According to binary-encounter-Bethe (BEB) theory on G0W0 levels//ωB97X-D3(BJ), gaseous Ir(CO)4 (name: tetracarbonyliridium) (remark: not checked against measurements) has a total electron ionization (EI) cross-section maximum of 18.1 Å² and a peak position of the electron-impact ionization cross section of 86 eV.
According to binary-encounter-Bethe (BEB) theory on G0W0 levels//ωB97X-D3(BJ), gaseous InF(NH2)2 (name: diamidofluoroindium) (remark: this method missed its lab check) has a total electron ionization (EI) cross-section maximum of 10.9 Å².